Within r2SCAN+rVV10+SOC, Ga4NP2As (space group Pmm2) is found to have a heat of formation of -0.4 eV atom⁻¹. Within GGA-PBEsol, W2C (tungsten hemicarbide) (space group R-3m) is found to have a heat of formation of 0.0 eV atom⁻¹. In the lab, W2C (hexagonal) shows a formation enthalpy of -26.4 kJ/mol (298 K). Within r²SCAN, Ge2TiNbO6 (space group R3) (remark: doubtful: it includes the strain energy of another functional's geometry) is found to have a heat of formation of -2.2 eV atom⁻¹. Within r2SCAN+rVV10, CuSiO3 (copper(II) metasilicate) (space group Pmma) (remark: not the ground state) is found to have a heat of formation of -2.1 eV atom⁻¹.